With rev-vdW-DF2//PBE0-D3(BJ), we obtain for the gas-phase reaction (CH3)3CNH2 → CH3C(CH2)CH3 + NH3 (remark: the same calculation in ωB97M-V missed its lab check on main-group barriers) a ΔH‡(298 K), single step of 261.6 kJ/mol.
Calculations on the abstraction reaction IrH(CO)₄ + OH → Ir(CO)₄ + H₂O in the gas phase with PW6B95-D3(BJ)//ωB97X-D3(BJ) (remark: the same calculation in ωB97M-V missed its lab check on activation energies; strong spin-orbit coupling is left out) yield a ΔH‡ (298 K, doublet path, vs. separated reactants) of -9.9 kJ/mol.
With ωB97M(2)//PBE0-D3(BJ), we obtain for the gas-phase reaction Ga(acac)3 + HF → GaF(acac)2 + Hacac (acac: acetylacetonato) (remark: not checked against measurements; the barrier from the reactants' complex may be much higher) a one-step enthalpic barrier at 298 K, measured from the isolated reactants of 63.6 kJ/mol.
With ωB97M(2)//PBE0-D3(BJ), we obtain for the gas-phase reaction Al(dmap)I2 → Al(CH3)I2 + CH3N(CH3)CH2CHO (dmap: 1-dimethylamino-2-propoxide) (remark: the same calculation in ωB97M-V missed its lab check on main-group barriers; the saddle lies below the separated products) a ΔH‡(298 K), single step of 289.5 kJ/mol.
With ωB97M(2)//ωB97M-V, we obtain for the gas-phase reaction Pb(OEt)4 → Pb(OH)(OEt)3 + C2H4 (remark: not checked against measurements) a one-step activation enthalpy at 298 K of 241.5 kJ/mol.
Calculations on the gas-phase reaction SiH3Br → SiHBr + H2 with CCSD(T)//PBE0-D3(BJ) (remark: the same calculation in ωB97M-V missed its lab check on main-group barriers) yield a ΔH‡(298 K), single step of 259.2 kJ/mol.
With PW6B95-D3(BJ)//ωB97X-D3(BJ), we obtain for the gas-phase protolysis Ir(MeCp)(chd) + CH3OH → Ir(CH3O)(chd) + MeCpH (MeCpH: 1-methylcyclopentadiene, chd: 1,3-cyclohexadiene) (remark: the same calculation in ωB97M-V missed its lab check on activation energies; the saddle lies below the separated products) an activation enthalpy at 298 K relative to the separated reactants on the singlet surface of 147.3 kJ/mol.
With CCSD(T)//PBE0-D3(BJ), we obtain for the gas-phase reaction TaF4(OtBu) → TaF4(OH) + Me2C=CH2 (remark: not checked against measurements) a one-step activation enthalpy at 298 K of 155.2 kJ/mol.
With ωB97M(2)//PBE0-D3(BJ), we obtain for the gas-phase reaction NiHI → Ni + HI (remark: not checked against measurements; the saddle lies below the separated products) a one-step activation enthalpy at 298 K of 152.1 kJ/mol.
With CCSD(T)//PBE0-D3(BJ), we obtain for the gas-phase reaction Ru(dmpd)2 + NH3 → Ru(dmpd)(NH2) + Hdmpd (dmpd: 2,4-dimethylpentadienyl) (remark: not checked against measurements; the saddle lies below the separated products; the barrier from the reactants' complex may be much higher) a one-step enthalpic barrier at 298 K, measured from the isolated reactants of 81.4 kJ/mol.
Calculations on the gas-phase reaction SbEt3 + H2O → SbEt2(OH) + C2H6 with r²SCAN-D4//PBE0-D3(BJ) (remark: not checked against measurements; the barrier from the reactants' complex may be much higher) yield a one-step enthalpic barrier at 298 K, measured from the isolated reactants of 160.8 kJ/mol.
With r²SCAN-D4//PBE0-D3(BJ), we obtain for the gas-phase reaction Zr(OiPr)4 + HF → ZrF(OiPr)3 + iPrOH (remark: not checked against measurements; the saddle lies below the separated products; the reactants first form a complex; the barrier from the reactants' complex may be much higher) a one-step enthalpic barrier at 298 K, measured from the isolated reactants of -56.9 kJ/mol.
Calculations on the gas-phase reaction CoCl2(tmeda) + SiH4 → CoHCl(tmeda) + SiH3Cl (tmeda: tetramethylethylenediamine) with PBE0-D3(BJ) (remark: not checked against measurements; oxidative addition wasn't searched) yield a one-step enthalpic barrier at 298 K, measured from the isolated reactants of 99.7 kJ/mol and an activation entropy at 298 K and 1 bar for a single step, relative to separated reactants of -156 J/(mol K).
Calculations on the gas-phase reaction Sn(iPr-amd)2 + H2O → Sn(OH)(iPr-amd) + HiPr-amd (iPr-amd: N,N'-diisopropylacetamidinato) with ωB97M(2)//ωB97M-V (remark: not checked against measurements; the saddle lies below the separated products; the reactants first form a complex; the barrier from the reactants' complex may be much higher) yield a one-step enthalpic barrier at 298 K, measured from the isolated reactants of -1.5 kJ/mol.
With r²SCAN-D4//PBE0-D3(BJ), we obtain for the gas-phase reaction W(NtBu)2H(NMe2) → W(NtBu)2 + HNMe2 (remark: not checked against measurements; the saddle lies below the separated products) a one-step activation enthalpy at 298 K of 219.8 kJ/mol.
Calculations on the gas-phase reaction ZrCl3(NiPr2) → ZrHCl3 + iPrN=CMe2 with r²SCAN-D4//PBE0-D3(BJ) (remark: not checked against measurements; the saddle lies below the separated products) yield a one-step activation enthalpy at 298 K of 162.8 kJ/mol.
With r²SCAN-D4//PBE0-D3(BJ), we obtain for the gas-phase reaction SnH3I → SnH2 + HI (remark: not checked against measurements; the saddle lies below the separated products) a one-step activation enthalpy at 298 K of 156.6 kJ/mol.
With ωB97M-V//PBE0-D3(BJ), we obtain for the gas-phase reaction NbCl5 + H2 → NbHCl4 + HCl (remark: not checked against measurements) a one-step enthalpic barrier at 298 K, measured from the isolated reactants of 108.8 kJ/mol, a one-step Gibbs activation energy at 298 K and 1 bar with respect to the free reactants of 142 kJ/mol, a one-step Gibbs activation energy at 500 K and 1 bar with respect to the free reactants of 165 kJ/mol and a one-step Gibbs activation energy at 700 K and 1 bar with respect to the free reactants of 190 kJ/mol.
With ωB97M(2)//PBE0-D3(BJ), we obtain for the gas-phase reaction AlH2(OH) → AlH + H2O (remark: not checked against measurements) a one-step activation enthalpy at 298 K of 314.0 kJ/mol.
With ωB97M(2)//PBE0-D3(BJ), we obtain for the gas-phase reaction La(OiPr)3 + NH3 → La(NH2)(OiPr)2 + iPrOH (remark: not checked against measurements; the saddle lies below the separated products; the reactants first form a complex; the barrier from the reactants' complex may be much higher) a one-step enthalpic barrier at 298 K, measured from the isolated reactants of -6.3 kJ/mol.
With PW6B95-D3(BJ)//ωB97X-D3(BJ), we obtain for the gas-phase reaction Ru(cyclo[CHCHCHCHN])(EtCp) + Si(NH2)4 → Ru(NHSi(NH2)3)(EtCp) + cyclo[CHCHCHCHNH] (second reactant: a molecular model of an amino group; surface modeled: silicon nitride) (remark: not checked against measurements; the saddle lies below the separated products; another of the model's groups binds in the highest saddle, which may lie too low) an activation enthalpy at 298 K relative to the separated reactants on the singlet surface of 97.3 kJ/mol.
Calculations on the gas-phase reaction Se(vinyl)2 → SeH(vinyl) + C2H2 with PBE0-D3(BJ)//ωB97M-V (remark: not checked against measurements) yield a one-step activation enthalpy at 298 K of 319.6 kJ/mol.
Calculations on the gas-phase protolysis Ni(CH2CHCH2)Cp + HI → Ni(CH2CHCH2)I + CpH with PW6B95-D3(BJ)//ωB97X-D3(BJ) (remark: the same calculation in ωB97M-V missed its lab check on activation energies) yield an activation enthalpy at 298 K relative to the separated reactants on the singlet surface of 35.5 kJ/mol.
With r²SCAN-D4//PBE0-D3(BJ), we obtain for the gas-phase reaction V(OiPr)4 + NH3 → V(NH2)(OiPr)3 + iPrOH (remark: not checked against measurements; the barrier from the reactants' complex may be much higher) a one-step enthalpic barrier at 298 K, measured from the isolated reactants of 56.9 kJ/mol.
With ωB97M(2)//PBE0-D3(BJ), we obtain for the gas-phase reaction InCp3 + H2O → InCp2(OH) + CpH (remark: not checked against measurements; the saddle lies below the separated products; the barrier from the reactants' complex may be much higher) a one-step enthalpic barrier at 298 K, measured from the isolated reactants of 18.5 kJ/mol.
Calculations on the gas-phase silylation reaction Rh(CH₂CHCH₂)₃ + Si₂H₆ → Rh(CH₂CHCH₂)₂(SiH₃) + SiH₃CH₂CHCH₂ with r²SCAN-D4//ωB97X-D3(BJ) (remark: not checked against measurements) yield an activation enthalpy at 298 K relative to the separated reactants on the singlet surface of 45.0 kJ/mol.
With PBE0-D3(BJ)//ωB97X-D3(BJ), we obtain for the gas-phase reaction Ru(EtCp)(dmpd) + Si(NH2)4 → Ru(NHSi(NH2)3)(EtCp) + Hdmpd (second reactant: a molecular model of an amino group; surface modeled: silicon nitride; Hdmpd: 2,4-dimethyl-1,3-pentadiene, dmpd: 2,4-dimethylpentadienyl) (remark: not checked against measurements; the saddle lies below the separated products) an activation enthalpy at 298 K relative to the separated reactants on the singlet surface of 86.5 kJ/mol.
With ωB97M-V//PBE0-D3(BJ), we obtain for the gas-phase reaction ZrCl3(NHMe) → ZrHCl3 + HN=CH2 (remark: not checked against measurements; the saddle lies below the separated products) a one-step activation enthalpy at 298 K of 180.6 kJ/mol, an activation Gibbs energy ΔG‡ at 298 K and 1 bar for a single step of 184 kJ/mol, an activation Gibbs energy ΔG‡ at 500 K and 1 bar for a single step of 185 kJ/mol and an activation Gibbs energy ΔG‡ at 700 K and 1 bar for a single step of 187 kJ/mol.
With PBE0-D3(BJ)//ωB97X-D3(BJ), we obtain for the homogeneous gas reaction SiCl(CH₃)₃ + SiH₂ → CH₃Si(CH₃)₂SiH₂Cl (bond insertion) (remark: the same calculation in ωB97M-V missed its lab check on activation energies) an activation enthalpy at 298 K relative to the separated reactants on the singlet surface of -29.7 kJ/mol.
With ωB97M-V//ωB97X-D3(BJ), we obtain for the gas-phase ligand exchange MoOF4 + SiH2Cl2 → MoH(O)F3 + SiHCl2F (remark: not checked against measurements) an activation enthalpy at 298 K relative to the separated reactants on the singlet surface of 71.6 kJ/mol.
Calculations on the gas-phase reaction SiCl3(CH2CH2CH3) + SiH3NHSiH3 → SiCl2(N(SiH3)2)(CH2CH2CH3) + HCl (second reactant: a molecular model of an imide bridge; surface modeled: silicon nitride) with r²SCAN-D4//ωB97X-D3(BJ) (remark: not checked against measurements; part of the path wasn't followed, so the barrier may be higher) yield an activation enthalpy at 298 K relative to the separated reactants on the singlet surface of 70.0 kJ/mol.
With ωB97M-V//PBE0-D3(BJ), we obtain for the gas-phase reaction Mo(CH2CHCH2)4 → Mo(CH2CHCH2)2(CH2CHCH) + CH3CHCH2 (remark: this method missed its lab check on main-group barriers) a ΔH‡(298 K), single step of 231.0 kJ/mol.